DFT results

gas-phase reaction Bi(NH2)3 → Bi(NH2)2 + NH2 by PBE0-D3(BJ) → interatomic distance from bismuth to the nitrogen atom of the leaving ligand in the reactant 2.132 Å, total Wiberg-Mayer bond index to the leaving ligand 0.87, relaxed force constant of the breaking bond 219 N/m, net Bader charge on the leaving group in the reactant -0.48 e, De to unrelaxed fragments 267 kJ mol⁻¹
gas-phase reaction BiCl2(NMe2) → BiCl2 + NMe2 by PBE0-D3(BJ) → interatomic distance from bismuth to the nitrogen atom of the leaving ligand in the reactant 2.101 Å, total Wiberg-Mayer bond index to the leaving ligand 0.90, relaxed force constant of the breaking bond 233 N/m, net Bader charge on the leaving group in the reactant -0.41 e, De to unrelaxed fragments 210 kJ mol⁻¹
the gas-phase reaction BiCl2(NHMe) → BiCl2 + NHMe by PBE0-D3(BJ) → interatomic distance from bismuth to the nitrogen atom of the leaving ligand in the reactant 2.098 Å, total Wiberg-Mayer bond index to the leaving ligand 0.92, relaxed force constant of the breaking bond 239 N/m, net Bader charge on the leaving group in the reactant -0.42 e, De to unrelaxed fragments 236 kJ mol⁻¹